DFT results

Calculations on S-substitutional Al in freestanding ML 2H-MoS2 with HSE06 (remark: a lower bound, as the guest's own compounds aren't counted; not checked against measurements) yield a formation energy of the neutral defect under Mo-rich conditions, with μ_Al referenced to fcc Al of 2.10 eV and a formation energy of the neutral defect under S-rich conditions, with μ_Al referenced to fcc Al of 3.56 eV.

Calculations on the reaction HF(g) → HF(surface, split or whole) on rearranged form of bare monoclinic HfO2(001), after adsorbing 5.7 HF per nm² (1.05 nm² cell) with RPBE//r2SCAN+rVV10 (remark: not checked against measurements; a rebuilt layer, which a real surface needn't reach) yield a mean reaction energy between zero coverage and this coverage of -1.41 eV and a ΔEr averaged over the coverage interval starting at 2.8 nm⁻² and ending at this coverage of -1.14 eV.